A (001) slab of SrRuGe (P4/nmm, no. 129) was studied in r²SCAN, where its surface energy equals 0.27 J/m2.